Simulation summary

[HSE06] Zn4Cd2MgO7 (Cm), +1% biaxial strain in the (001) plane (remark: without LO-TO splitting): maximum zone-center phonon frequency (no LO-TO splitting) = 570 1/cm
[PET-MAD-S 1.6+D3(BJ) (machine-learned potential)] TeSe2 (C2) (remark: doubtful: it relaxed to a cell whose proportions differ from the given one's by over 8%; without LO-TO splitting): maximum zone-center phonon frequency (no LO-TO splitting) = 211 1/cm
[r2SCAN] SnMgPbTe3 (Imm2) (remark: without LO-TO splitting): maximum zone-center phonon frequency (no LO-TO splitting) = 179 1/cm
[PET-OMAD-S (machine-learned potential)] Ti2TaAl3 (Cmmm) (remark: without LO-TO splitting): maximum zone-center phonon frequency (no LO-TO splitting) = 312 1/cm
[PBEsol] AgMgBa (I4/mmm) (remark: without LO-TO splitting): maximum zone-center phonon frequency (no LO-TO splitting) = 215 1/cm
[PBEsol] MgHg2Se3 (P63mc) (remark: without LO-TO splitting): maximum zone-center phonon frequency (no LO-TO splitting) = 278 1/cm
[MACE-MPA-0 (machine-learned potential)] NaSeO4 (P-1) (remark: without LO-TO splitting): maximum zone-center phonon frequency (no LO-TO splitting) = 836 1/cm
[PBEsol] zinc orthosilicate-III, -0.5% biaxial strain in the (010) plane (remark: without LO-TO splitting): maximum zone-center phonon frequency (no LO-TO splitting) = 999 1/cm
[r2SCAN] Al2Ag2Mg (C2/m), at 1.5 GPa (remark: without LO-TO splitting): maximum zone-center phonon frequency (no LO-TO splitting) = 350 1/cm
[HSEsol] Cu2PtLa (R3m) (remark: without LO-TO splitting): maximum zone-center phonon frequency (no LO-TO splitting) = 220 1/cm
[PBEsol] Ni2Sc2Ge (Immm), +2% biaxial strain in the (010) plane (remark: without LO-TO splitting): maximum zone-center phonon frequency (no LO-TO splitting) = 277 1/cm
[HSE06] BiNiBaO6 (P312), on the lattice of BaPtBiO6 (remark: doubtful: the run may have ended in a false, metastable or unconverged electronic or spin state; without LO-TO splitting): maximum zone-center phonon frequency (no LO-TO splitting) = 737 1/cm
[rVV10] SbClBr2 (P1) (remark: doubtful: it relaxed to a cell whose proportions differ from the given one's by over 8%; without LO-TO splitting): maximum zone-center phonon frequency (no LO-TO splitting) = 259 1/cm
[PET-OMAD-S (machine-learned potential)] beta-bismuth tetratitanate, +1% uniaxial strain along [010] (remark: without LO-TO splitting): maximum zone-center phonon frequency (no LO-TO splitting) = 861 1/cm
[LDA] Pb2Sn2S3Te (Amm2) (remark: without LO-TO splitting): maximum zone-center phonon frequency (no LO-TO splitting) = 256 1/cm
[HISS] GaIrGe (F-43m) (remark: without LO-TO splitting): maximum zone-center phonon frequency (no LO-TO splitting) = 180 1/cm